First-principles data

formula	space group	case	theory	remark	highest optical phonon frequency at Γ [cm-1]
Mg1 S3 Sn1	R-3	-	rVV10	without LO-TO splitting	333
Hg1 In4 S1 Sb4	R3m	+2% uniaxial strain along [1-100]	DFT (r2SCAN)	without LO-TO splitting	300